First-principles data

- Cu (Fm-3m), Ca on Cu's site: RPBE on r2SCAN geometries (remark: not checked against measurements) heat of solution of Ca from bulk calcium 1.15 eV
- GaMe3 adsorbed on hydroxylated α-Al2O3(1-102), with 4.1 terminal OH and 4.1 bridging OH per nm², coverage 0.82 × 10¹⁴ cm⁻², molecular state: r2SCAN+rVV10 (remark: not checked against measurements) E_ads (negative for stable adsorption) -1.32 eV
- CH3CC* on Hf/N-terminated HfN(100): optB88-vdW//rev-vdW-DF2 (remark: the same calculation in rev-vdW-DF2 missed its lab check) reaction energy of formation from gaseous CH4 and gaseous H2 3.35 eV
- a-InGaZnO (In:Ga:Zn = 1:2:1), In atom (bonded to 6 O; 2.91 Å from the defect) at an O vacancy holding one H (charge +1; as H on metal; the missing O was bonded to 1 In and 2 Ga; nearest metals Ga at 1.6 Å, Ga at 2.8 Å, In at 2.8 Å, In at 2.9 Å and Zn at 3.2 Å): LAK on r2SCAN geometries (remark: such values missed their lab check, which had only other elements; a learned potential made the glass) quadrupole coupling constant C_Q of ¹¹⁵In 219 MHz